[a mean-field microkinetic model on optB88-vdW//rev-vdW-DF2 (worse than guessing on published processes)] thermal ALD Al3Sc film grown on the Al/Sc-terminated (111) surface of Al3Sc by dosing Sc(N,N'-dimethylacetamidinate)3 before Al(C2H5)3 in each cycle, doses: 10 Pa for 2 s then 100 Pa for 10 s, with 5 s purges, Me-amd: N,N'-dimethylacetamidinate (remark: this model missed its lab check; the precursor already loosens a ligand as it lands; the model has no sink for the precursor's carbon, so any that stays limits growth; no growth of Al3Sc, with solid AlN favoured; that may be false, as this functional puts deposition too far uphill; the co-reactant alone keeps depositing its own metal; not yet steady): net Al growth per cycle (100 °C) = 0.00 atoms/nm², net Sc growth per cycle (100 °C) = 0.00 atoms/nm²
[r2SCAN-D4//ωB97X-D3(BJ)] reaction PF2Br(g) + e⁻ → PFBr⁺(g) + F(g) + 2e⁻ (remark: not checked against measurements): thermochemical threshold energy at 0 K = 13.86 eV
[rev-vdW-DF2//r2SCAN+rVV10] Co(0001) with an adatom, reaction Co* + 2 HCl(g) + 2 PMe3(g) → CoCl2(PMe3)2(g) + H2(g) at the added Co atom (originally bonded to 3 Co), 1.31 nm² cell (remark: not checked against measurements; another spin state is close in energy): overall reaction energy per atom removed = -2.44 eV
[HSE06] monoclinic HfO2 (P21/c), Cu_i, overall spin moment 0 μB when the defect charge is +3, 1 μB when it is +2 (remark: such energies were too low in their lab check): vertical emission energy if radiative (electron capture at charge +3) = 4.02 eV
[HSE06 at r2SCAN's lattice] zinc blende GaAs (F-43m), Be_Ga, Td configuration in charge state -1: mean distance from Be to 4 As neighbours (for the defect's Be, 64-site cell, one k-point) = 2.289 Å
[ωB97M-V without VV10//ωB97X-D3(BJ)] gaseous Hf(CF3)(OMe)3, name: trimethoxo(trifluoromethyl)hafnium: dipole moment = 5.18 D
[rev-vdW-DF2] loss of one H atom from adsorbed CH3C(CH2)CH3 to the surface, forming CH3C(CH2)CH2* and H*, on Al-terminated CuAl2(001) (θ phase) (remark: not checked against measurements): reaction energy (each species adsorbed separately) = 0.16 eV
[HSE06 on r2SCAN geometries] low-density a-InGaZnO4 model with ρ = 4.75 g·cm⁻³, O atom (bonded to 2 In and 1 Ga at 1.82 to 2.18 Å), quenched structure 1, no defects (remark: such values missed their lab check; a learned potential made the glass): quadrupole coupling C_Q of ¹⁷O = 4.56 MHz